## OH-terminated α-cristobalite SiO2(101), 4.9 single SiOH/nm², reaction O-SiHCl2* + NH3 → O-SiHCl(NH2)* + HCl (co-reactant's ligand exchange; following O-H* + SiHCl3 → O-SiHCl2* + HCl; the grafted Si is bonded to one O of the surface), surface supercell of 1.63 nm²
transition-state theory on HSE06-D3(BJ)//r2SCAN+rVV10 results
remark: r2SCAN+rVV10 missed its lab check on barriers; the products lie above the transition state
lg(k/s⁻¹), adsorbed state → TS, at 300 °C: 8.0
lg(k/s⁻¹), adsorbed state → TS, at 400 °C: 8.6

## otherwise H-covered Si(001)-2×1 with its in-plane lattice constant strained by −3.0%, reaction Cl* + H* → HCl(g) (recombinative desorption) at the two atoms of one dimer (Si-Cl and Si-H), surface supercell of 2.22 nm²
transition-state theory on r2SCAN+rVV10 results
remark: this method missed its lab check on barriers; the products lie above the transition state; the saddle may be that of another motion
decadic logarithm of the kinetic constant for passing over the barrier, k in s⁻¹, at 400 °C: -6.1
decadic logarithm of the kinetic constant for passing over the barrier, k in s⁻¹, at 600 °C: -1.3
decadic logarithm of the kinetic constant for passing over the barrier, k in s⁻¹, at 800 °C: 1.7
decadic logarithm of the kinetic constant for passing over the barrier, k in s⁻¹, at 1000 °C: 3.8